First-principles data

formula, symmetry, method, computed bandgap [eV]
CaCu2, I4/mmm, DFT (PBE), 0.00
AsPdS, P213, hybrid DFT (HSE06), 0.00